Compound & Space group & Case & Functional & Remark & Substitution energy [eV] \\
\hline
GeSi$_2$O$_6$ & C2, No. 5 & aluminum substitutional on germanium, 1 out of 4 & MACE-MPA-0 (machine-learned potential) & - & -2.3 \\
In$_2$AlSb$_3$ & I$\bar{4}$m2, No. 119 & gallium substitutional on aluminum, 1 out of 5 & r²SCAN+D3(BJ) & doubtful: it includes the strain energy of another functional's geometry & 0.1 \\
SnGeSi$_2$O$_8$ & Cmmm, No. 65 & bismuth substitutional on germanium, 1 out of 4 & GGA-PBEsol & doubtful & 4.7 \\
In$_2$Al$_2$N$_3$P & Pmm2, No. 25 & lead substitutional on aluminum (next to 2 N), 1 out of 8 & optB88-vdW & doubtful: it includes the strain energy of another functional's geometry & 3.3 \\
GeS & - & arsenic substitutional on sulfur in a sheet, 1 out of 16 & GGA-PBEsol & doubtful: it includes the strain energy of another functional's geometry & 1.3 \\
rhombohedral BiAlO3 & R3c & Pb substituting for Bi, 1 in 8 & DFT-LDA & doubtful: it includes the strain energy of another functional's geometry & 1.0 \\
Pd$_2$Si & P31m, No. 157 & bismuth substitutional on silicon (site 2 of 2), 1 out of 9 & r²SCAN & doubtful & 3.0 \\
AlTaO$_4$ & Cmmm, No. 65 & titanium substitutional on tantalum, 1 out of 4 & AM05 & doubtful: it includes the strain energy of another functional's geometry & 1.3 \\
NbW$_3$S$_2$Se$_6$ & P3m1, No. 156 & phosphorus substitutional on selenium (site 1 of 6), 1 out of 18 & r²SCAN+D3(BJ) & - & 1.4 \\
Sn$_2$CGe & P3m1, No. 156 & antimony substitutional on germanium, 1 out of 9 & GGA-PBEsol & doubtful: it includes the strain energy of another functional's geometry & 0.7 \\
Hf$_2$GeSiTe$_2$ & P$\bar{4}$m2, No. 115 & tin substitutional on hafnium, 1 out of 8 & GGA-PBE & doubtful: it includes the strain energy of another functional's geometry & 3.3 \\
YSc$_2$N$_3$ & C2/m, No. 12 & silicon substitutional on nitrogen (site 1 of 2), 1 out of 15 & MS2 & doubtful: it includes the strain energy of another functional's geometry & 6.7 \\
Si$_2$CGe & P3m1, No. 156 & arsenic substitutional on germanium (site 2 of 3), 1 out of 9 & DFT-LDA & doubtful: it includes the strain energy of another functional's geometry & -0.2 \\
GeSn$_3$O$_8$ & Immm, No. 71 & chlorine substitutional on oxygen (site 3 of 3), 1 out of 16 & GGA-PBE & - & 3.4 \\
CoNi$_2$S$_4$ & Fddd, No. 70 & aluminum substitutional on cobalt, 1 out of 4 & r²SCAN & - & -0.9 \\
In2Ga2As3Sb & R3m & Hg substituting for Ga (site 2 of 2), 1 in 8 & r²SCAN & doubtful: it includes the strain energy of another functional's geometry & 1.1 \\
TaWMo3P5 & P3m1 & B substituting for P (site 4 of 5), 1 in 20 & PET-OMat-S (machine-learned potential) & - & 1.5 \\
TiGeSi & F222, No. 22 & zinc substitutional on silicon, 1 out of 12 & r²SCAN & - & 0.7 \\
InGa3As2Sb2 & P3m1 & Be substituting for Ga (site 3 of 3), under +1.6% of biaxial strain in the (0001) plane, 1 in 12 & GGA-PBE & doubtful & 0.9 \\
NbTaAl6 & Cmmm & Cu substituting for Al (site 2 of 3), 1 in 24 & GGA-PBEsol & - & 0.5 \\
Si5C & P3m1 & N substituting for C, 1 in 4 & r²SCAN & doubtful: it includes the strain energy of another functional's geometry & -0.9 \\
Janus PtSSe & - & phosphorus substitutional on sulfur, 1 out of 9 & PBE+D3(BJ) & - & 0.2 \\
Mg$_2$ZnO$_3$ & P$\bar{3}$m1, No. 164 & cadmium substitutional on zinc, 1 out of 6 & r²SCAN & - & 1.1 \\
GaAlN$_2$ & Pmc2$_1$, No. 26 & tin substitutional on gallium, 1 out of 8 & revTPSS & doubtful: it includes the strain energy of another functional's geometry & 3.0 \\